Calculated properties

r²SCAN predicts that Zr2Co3Ge4 (space group Cmce) has a ratio of the second-greatest to the greatest of the three principal plasma energies of 0.76, a share of sunlight that a flat surface absorbs of 47 %, a transmittance of daylight through a film 10 nm thick of 27 %, a plasmonic quality −ε1/ε2 at 633 nm of 0.00, a reflectance at 633 nm of 48 % and a contrast of the reflectance between polarisations at 633 nm of 3 points.
G0W0@HSE06 with spin-orbit coupling predicts that Al8SbAs7 (space group F-43m) has an inversion energy by G0W0 (negative if inverted) of 1.96 eV and a margin of the class by G0W0 of 1.96 eV.
r²SCAN gives NiSbSe (space group P213) a ratio of the second-greatest to the greatest of the three principal plasma energies of 1, a share of sunlight that a flat surface absorbs of 46 %, a transmittance of daylight through a film 10 nm thick of 23 %, a plasmonic quality −ε1/ε2 at 633 nm of 0.00, a reflectance at 633 nm of 50 % and a contrast of the reflectance between polarisations at 633 nm of 0 points.
r²SCAN predicts that TiCr3Mn2B4 (space group Amm2) has a calculated band gap of 0.00 eV.
r²SCAN predicts that Nd3AlO6 (space group Cmc2_1) has a static dielectric constant of 14.1.
r²SCAN predicts that the Hf3CoGe3(113) surface (space group C2/m) (treated as non-magnetic) has a surface energy of 1.69 J/m2.
Boltzmann equation in r²SCAN predicts that chalcopyrite CuAlSe2 (space group I-42d) (temperature: 300, grain: 1) has a mean lattice thermal conductivity at 300 K by the Boltzmann equation in r2SCAN of 5.76 W/(m K), a lattice thermal conductivity in its worst direction at 300 K by the Boltzmann equation in r2SCAN of 5.58 W/(m K), a ratio of the best direction's lattice thermal conductivity to the worst's at 300 K by the Boltzmann equation in r2SCAN of 1.10, a mean width of the phonons, as a share of their frequency, at 300 K by the Boltzmann equation in r2SCAN of 1.75 %, a share of the lattice thermal conductivity that is tunnelling between modes at 300 K by the Boltzmann equation in r2SCAN of 1.95 % and a mean lattice thermal conductivity in grains of 1 nm at 300 K by the Boltzmann equation in r2SCAN of 0.373 W/(m K).
r²SCAN+rVV10 predicts that Ag2CdSnSeS3 (space group Pc) has a formation energy of -0.43 eV/atom.
r²SCAN predicts that In3AlBi4 (space group P-43m) (remark: without scattering by electrons; metallic, and in good metals electrons carry most of the heat; the lattice part leaves out scattering by electrons, so may be too high) has a lattice thermal conductivity along a at 300 K by the Boltzmann equation in r2SCAN of 5.81 W/(m K), a lattice thermal conductivity along b at 300 K by the Boltzmann equation in r2SCAN of 5.81 W/(m K), a lattice thermal conductivity along c at 300 K by the Boltzmann equation in r2SCAN of 5.81 W/(m K), a mean lattice thermal conductivity with one isotope of each element at 300 K by the Boltzmann equation in r2SCAN of 5.81 W/(m K) and a lattice thermal conductivity in its best direction at 300 K by the Boltzmann equation in r2SCAN of 5.81 W/(m K).
a calculation of effective masses (r²SCAN on HSE06's structure, without spin-orbit coupling) gives zirconium(IV) nitride (Zr3N4) (space group Pnma) a holes' distance to the next band at their edge of 0.32 eV.
PBEsol, for the best-conducting or the mean polarisation predicts that Ti6SnSb (space group Pm-3) (wavelength: 633, thickness: 10) (remark: above a zero of ε1 at 2.20 eV that is too damped to count) has an energy of the lowest plasmon for the best-conducting or the mean polarisation of 16.72 eV.
r²SCAN predicts that the Sr2Ga2O5(101) surface (space group Pbca) has a surface energy of 1.17 J/m2.